MoO3 [Cmcm] by r²SCAN => average Bader charge of Mo 2.88 e, average Bader charge of O -0.96 e